Computed values

Within PBE0-D3(BJ)//ωB97X-D3(BJ), the gas-phase dissociative ionization e⁻ + TiCl2(NMe2)2 → TiCl(NMe2)2 + Cl⁺ + 2 e⁻ (remark: not checked against measurements) is found to have a thermodynamic threshold energy at 0 K of 17.44 eV. A surface Ru atom (bonded to H and 9 Ru; level with the adsorbate-free surface's top heavy atom; one of 4 alike) beside reacted SiH2I2 (split into Si (on Ru), 2 × H (on Ru) and 2 × I (on Ru)) on bare Ru(0001) slab (adsorbate coverage of 0.99 per nm²) was studied in r2SCAN on r2SCAN+rVV10 geometries (remark: other products may be lower), where its initial-state Bader charge of Ru (no core hole) equals 0.04 e and its Bader charge of Ru with the core hole (hole charge included) equals -0.25 e. Within TASK on r2SCAN geometries, SiGe:Ga (F-43m, N_Ga = 3.7×10²⁰ cm⁻³, 1.56% of Si sites) (non-SOC calculation, ordered alloy host at its undoped r2SCAN lattice constants, periodic neutral impurity array) (remark: not checked against measurements) is found to have a depth of the Fermi level below the VBM (pristine host, same hole density, compensating jellium) of 0.213 eV. A surface O atom (bonded to 3 Mo, and to Si of the adsorbate; 0.2 Å above the adsorbate-free surface's top heavy atom; one of 2 alike) beside reacted trisilylamine (split into H6NSi3 (on Mo and O) and 3 × H (on Mo)) on half-monolayer (2×1) phase of O in triply coordinated sites on Mo(110) (adsorbate coverage of 0.89 per nm²) was studied in r2SCAN+rVV10 (remark: other products may be lower), where its smallest bonded O–Mo distance equals 2.09 Å, its max. O-Mo bond distance equals 2.25 Å and its O(surface)-Si(adsorbate) bond distance equals 1.69 Å. Within HSE06 on r2SCAN geometries, a Ga atom (bonded to 5 O; 3.59 Å from the defect) at interstitial H (charge -1; as H on metal; nearest metals Ga at 1.7 Å, In at 2.3 Å, Ga at 2.5 Å, Ga at 2.6 Å and Zn at 3.1 Å) in amorphous InGaZnO4 (cooled at 270 K/ps) (remark: such values missed their lab check; a learned potential made the glass; usually not the lowest form at this charge) is found to have a ⁷¹Ga NMR quadrupolar coupling parameter C_Q of 15.9 MHz. a Pca2_1 HfO2 (011) slab in vacuum (8 cation layers) (polar c axis, -3% in-plane biaxial strain, 1 OH⁻ on the P+ face and 1 H⁺ on the P− face per 35 Å²) was studied in r2SCAN+rVV10 (remark: not checked against measurements; it may have no barrier to the lower form; sensitive to the arrangement of H; only metastable; the k-mesh can miss a band edge), where its ionisation potential at the positive polar surface equals 6.81 eV, its IE of the P⁻ face equals 6.13 eV, its EA (positive polar face) equals 2.48 eV, its EA of the negatively polarized surface equals 1.80 eV and its calculated bandgap (counting any surface states) equals 4.33 eV. Within ωB97M-V//ωB97X-D3(BJ), the gas-phase dissociation AsH2(vinyl)⁺ → AsH(vinyl) + H⁺ (remark: not checked against measurements) is found to have a fragmentation energy at 0 K of 7.59 eV. Within optB88-vdW//r2SCAN+rVV10, the reaction Ru(tmm)(CO)3 → Ru(tmm)(CO)2* + CO* (with further changes of bonds; Ru(tmm)(CO)3 = tricarbonyl(trimethylenemethane)ruthenium) on clean NiSi(010) (Pnma setting, b the shortest axis) (1.13 nm² of surface per supercell) (remark: not checked against measurements; other bonds change too; the slab has a lower form) is found to have a reaction energy from the separated reactants to the adsorbed products of -1.77 eV. An O atom (neighbours Ga at 1.87 Å (which has 4 O), Ga at 1.92 Å (3 O), In at 2.09 Å (5 O); 2.3 Å from the defect) at an O vacancy (charge 0; the missing O was bonded to 1 In, 1 Ga and 1 Zn; nearest metals Ga at 1.4 Å, Zn at 1.6 Å, In at 2.4 Å, Ga at 3.1 Å and In at 3.4 Å) in amorphous InGaZnO_x (In/Ga/Zn molar ratio 1/3/2) (smeared by 1 eV, energy axis anchored to the peak position measured for ZnO) was studied in r2SCAN with half a core hole (remark: such values missed their lab check; a learned potential made the glass), where its O K-edge absorption onset at a cross section of 0.25 Mb equals 531.37 eV, its O K-edge XAS centroid (528–548 eV) equals 538.93 eV, its location of the 1st of 3 maxima in the O K-edge absorption cross-section equals 534.8 eV, its energy of the 2nd of 3 peaks in the O K-edge XANES equals 538.9 eV and its energy of the 3rd of 3 peaks in the O K-edge XAS spectrum equals 545.9 eV. interstitial Ru in amorphous AlN (q = 0, ensemble mean over amorphous models, lowest-energy site in each) was studied in HSE06 on r2SCAN geometries (remark: not checked against measurements; a learned potential made the glass), where its solution energy relative to a free Ru atom equals -2.94 eV. Within PBEsol, Si substituting for Mo at the coincidence interface of tetragonal MoSi2(110) with Si-terminated 3C-SiC(111) (interface area per antisite atom 0.71 nm², commensurate at 4:9 surface cells, 0.1° twist, SiC strains -2% / -2.3%) (remark: the same calculation in r2SCAN missed its lab check; an idealized interface, with no sites tried inside the SiC) is found to have a per-antisite change in the ideal work of separation (Rice–Wang), MoSi2 fracture surface, negative if embrittling of -1.18 eV. Within r2SCAN, SiGe:P (F-43m, N_P = 7.3×10²⁰ cm⁻³, 3.12% of Si sites) (non-SOC calculation, ordered alloy host at its undoped r2SCAN lattice constants, periodic neutral impurity array) (remark: not checked against measurements) is found to have a Fermi energy referenced to the CBM (RBA, dopant-free host, same electron density) of 0.234 eV and a N(EF) of the undoped host with rigid bands filled to the same electron concentration of 4.9e+21 per eV per cm³.